DFT results

Task: estimate the r²SCAN result for radium iron sulfide (RaFe₂S₃) [Amm2, no. 38].
Answer: average Bader charge of Ra 1.60 e, average Bader charge of Fe 0.89 e and average Bader charge of S -1.12 e

Q: What does r²SCAN+U give for copper zinc fluoride (Cu₃ZnF₈) [Cm, no. 8]?
A: The average Bader charge of Cu is 1.46 e, the average Bader charge of Zn is 1.53 e and the average Bader charge of F is -0.74 e.

Q: What does r²SCAN give for the Ca-Mg-Al compound Ca₆MgAl [I4/mmm, no. 139]?
A: The average Bader charge of Ca is 0.70 e, the average Bader charge of Mg is -1.64 e and the average Bader charge of Al is -2.59 e.

Task: estimate the r²SCAN result for lithium strontium osmium oxide (Li₂SrOs₂O₇) [I4/mmm, no. 139].
Answer: average Bader charge of Li 0.90 e, average Bader charge of Sr 1.64 e, average Bader charge of Os 2.37 e and average Bader charge of O -1.17 e

Task: estimate the r²SCAN result for the Hf-Co-Pd compound Hf₅Co₄Pd [P4/mmm, no. 123].
Answer: average Bader charge of Hf 1.40 e, average Bader charge of Co -1.37 e and average Bader charge of Pd -1.50 e

Q: What does r²SCAN give for chromium manganese gallium nitride (CrMn₆GaN₂) [P4/mmm, no. 123]?
A: The average Bader charge of Cr is 0.15 e, the average Bader charge of Mn is 0.64 e, the average Bader charge of Ga is -0.62 e and the average Bader charge of N is -1.67 e.

Q: What does r²SCAN give for rhodium sulfide (Rh₃S₈) [R-3, no. 148]?
A: The average Bader charge of Rh is 0.54 e and the average Bader charge of S is -0.20 e.

Task: estimate the r²SCAN result for the Lu-Fe-Ga compound Lu₂FeGa₈ [P4/mmm, no. 123].
Answer: average Bader charge of Lu 1.43 e, average Bader charge of Fe -0.25 e and average Bader charge of Ga -0.33 e

Task: estimate the r²SCAN+rVV10 result for Cs₂Li₂GeCl₆ [C2/m, no. 12].
Answer: average Bader charge of Cs 0.88 e, average Bader charge of Li 0.89 e, average Bader charge of Ge 1.21 e and average Bader charge of Cl -0.79 e

Task: estimate the r²SCAN result for Li8SiO6 [P63cm].
Answer: average Bader charge of Li 0.88 e, average Bader charge of Si 3.29 e and average Bader charge of O -1.72 e

Task: estimate the r²SCAN+U result for barium neptunium iodide (Ba₂NpI₈) [C2/m, no. 12].
Answer: average Bader charge of Ba 1.54 e, average Bader charge of Np 1.93 e and average Bader charge of I -0.63 e

Q: What does r²SCAN give for the Mn-Ru-Rh compound Mn₆RuRh [P4/mmm, no. 123]?
A: The average Bader charge of Mn is 0.37 e, the average Bader charge of Ru is -1.07 e and the average Bader charge of Rh is -1.18 e.

Q: What does r²SCAN give for Sr5Ge7 [P-62m]?
A: The average Bader charge of Sr is 1.34 e and the average Bader charge of Ge is -0.95 e.

Q: What does r²SCAN give for the Ti-Cr compound Ti₇Cr₆ [C2/m, no. 12]?
A: The average Bader charge of Ti is 0.75 e and the average Bader charge of Cr is -0.88 e.

Task: estimate the r²SCAN result for yttrium platinum germanide (YPt₂Ge₂) [P4/nmm, no. 129].
Answer: average Bader charge of Y 1.82 e, average Bader charge of Pt -1.22 e and average Bader charge of Ge 0.30 e

Task: estimate the r²SCAN result for Rb2YF5 [Pnma].
Answer: average Bader charge of Rb 0.90 e, average Bader charge of Y 2.38 e and average Bader charge of F -0.84 e

Q: What does r²SCAN+U give for CsVOF3 [Pbam]?
A: The average Bader charge of Cs is 0.93 e, the average Bader charge of V is 2.24 e, the average Bader charge of O is -0.89 e and the average Bader charge of F is -0.76 e.

Q: What does r²SCAN+rVV10 give for barium gold arsenide (Ba₃AuAs) [C2/m, no. 12]?
A: The average Bader charge of Ba is 1.16 e, the average Bader charge of Au is -1.59 e and the average Bader charge of As is -1.88 e.

Q: What does r²SCAN give for LiSiS₂ [P2/m, no. 10]?
A: The average Bader charge of Li is 0.90 e, the average Bader charge of Si is 1.98 e and the average Bader charge of S is -1.44 e.

Q: What does r²SCAN give for the Mn-Ni-Pt-Al compound MnNiPtAl [F-43m, no. 216]?
A: The average Bader charge of Mn is 0.85 e, the average Bader charge of Ni is -0.52 e, the average Bader charge of Pt is -2.29 e and the average Bader charge of Al is 1.96 e.

Q: What does r²SCAN give for zirconium vanadium boride (ZrV₂B₂) [I4/mmm, no. 139]?
A: The average Bader charge of Zr is 1.67 e, the average Bader charge of V is 0.57 e and the average Bader charge of B is -1.41 e.

Task: estimate the r²SCAN+rVV10 result for C₁₂H₄₀As₂Mn₃N₈S₈ [P-1, no. 2].
Answer: average Bader charge of N -1.18 e, average Bader charge of H 0.17 e, average Bader charge of Mn 1.37 e, average Bader charge of C 0.22 e, average Bader charge of As 1.20 e and average Bader charge of S -0.83 e

Task: estimate the r²SCAN result for the Sc-Zn-Sn compound Sc₂Zn₅Sn [Cmcm, no. 63].
Answer: average Bader charge of Sc 1.53 e, average Bader charge of Zn -0.39 e and average Bader charge of Sn -1.14 e

Task: estimate the r²SCAN+rVV10 result for C24H24O2S6 [P-1].
Answer: average Bader charge of C 0.01 e, average Bader charge of H 0.04 e, average Bader charge of O -1.19 e and average Bader charge of S 0.19 e

Q: What does r²SCAN give for ZrRh4Zn3 [R-3m]?
A: The average Bader charge of Zr is 1.72 e, the average Bader charge of Rh is -0.71 e and the average Bader charge of Zn is 0.38 e.

Q: What does r²SCAN give for the Ca-Ga-Sn compound CaGaSn [P3m1, no. 156]?
A: The average Bader charge of Ca is 1.38 e, the average Bader charge of Ga is -0.58 e and the average Bader charge of Sn is -0.80 e.

Q: What does r²SCAN give for La3Cu3Ag [C2/m]?
A: The average Bader charge of La is 1.20 e, the average Bader charge of Cu is -0.92 e and the average Bader charge of Ag is -0.86 e.

Task: estimate the r²SCAN+rVV10 result for Ra₂P₂S₆ [P2₁/c, no. 14].
Answer: average Bader charge of Ra 1.58 e, average Bader charge of P 1.36 e and average Bader charge of S -0.98 e

Q: What does r²SCAN give for lanthanum iridium gold germanide (La₂IrAu₃Ge₄) [P4mm, no. 99]?
A: The average Bader charge of La is 1.64 e, the average Bader charge of Ir is -1.25 e, the average Bader charge of Au is -0.84 e and the average Bader charge of Ge is 0.12 e.

Q: What does r²SCAN give for Sc2O3 [Pna21]?
A: The average Bader charge of Sc is 2.08 e and the average Bader charge of O is -1.39 e.

Task: estimate the r²SCAN result for the Ba-Pd-Ga compound Ba₂Pd₃Ga₅ [Ibam, no. 72].
Answer: average Bader charge of Ba 1.23 e, average Bader charge of Pd -0.81 e and average Bader charge of Ga -0.01 e

Q: What does r²SCAN give for La2Ru [P42/mnm]?
A: The average Bader charge of La is 0.99 e and the average Bader charge of Ru is -1.97 e.